Calculated properties

Crystal  Space group  System  experiment  Theory  Result
MnS (manganese sulfide)  R3̄m  -  MnS (cubic): density = 3.99 g/cm³ (298 K)  DFT-PBE  ρ_calc 4.278 g/cm3; avg. NN distance r_NN 2.565 Å; unit-cell edge length a 3.640 Å; unit-cell parameter c 8.829 Å; avg. NN distance at the S site (6 neighbors) 2.565 Å
Ti₂ZrPb₃O₉  Pmm2  -  -  DFT-r2SCAN  formation energy per atom -2.59 eV atom⁻¹
GaIn₄PSb₄  Cm  -1% biaxial strain parallel to (010)  -  DFT-r2SCAN  average volume per atom 31.4 Å3/atom
NiMnSSe  Pmc2₁  ε = +1% along [100], all other strain components zero  -  DFT-PBEsol  N(E) within ~0.2 eV of E_F 0.424 states/eV per atom; electron spin polarization in an energy window around E_F 79.88 %; largest local spin magnetic moment μ_spin 3.375 μ_B